DFT results

Task: estimate the PBEsol result for monoclinic RhPt$_8$Al$_2$ (space group C2/m, No. 12).
Answer: DOS near E$_F$ (about ±0.4 eV) 0.841 states/eV per atom, G$_{VRH}$ 81.79 GPa, Young's modulus (Voigt–Reuss–Hill average) 221.6 GPa, Voigt-Reuss-Hill Poisson ratio ν$_{VRH}$ 0.355, longitudinal acoustic velocity (polycrystalline average) 4.526 km s⁻¹ and transverse elastic wave velocity in the polycrystal 2.147 km s⁻¹